HSE12 gives CaFePtSi$_2$ (I$\bar{4}$m2, No. 119) a calculated bandgap energy of 0.00 eV.
When unstrained Ta3Au (A15, Pm-3n) is measured, the band gap is 0 eV (a metal, no gap). HSE12s gives A15 Ta3Au (Pm-3n) (+0.5% uniaxial strain along [001]) a calculated bandgap energy of 0.00 eV.
evGW@r²SCAN predicts that Rb$_2$CuAuC$_4$ (Pmmm, No. 47) (pressurized to 1 GPa) has a calculated bandgap energy of 3.60 eV.
HSEsol gives Ca3SnSe4 (P4/mmm) (-2.4% biaxial strain in the (001) plane, other dimensions held) a calculated bandgap energy of 0.35 eV.
DFT-LDA gives Y$_2$Cu$_2$Zn (Immm, No. 71) a calculated bandgap energy of 0.00 eV.
HSE predicts that Cs$_2$Na$_2$HgSb$_2$ (R$\bar{3}$m, No. 166) has a calculated bandgap energy of 1.31 eV.
Experiment gives Al0.5In0.5P (alloy, F-43m) a smallest direct gap of 2.61 eV (film, 6e+17 carriers per cm³, p-type cladding layer in laser structure, photoreflectance). QSGW predicts that InAlP$_2$ (P3m1, No. 156) has a calculated bandgap energy of 2.44 eV.
In experiments on HfTiO4 (orthorhombic, Pbcn), the optical gap is 3.42 eV (film, annealed, indirect allowed transition, XPS Hf:Ti 0.38:0.62, optical absorption). HSE predicts that hafnium titanate (P2$_1$/m, No. 11) has a calculated bandgap energy of 4.46 eV.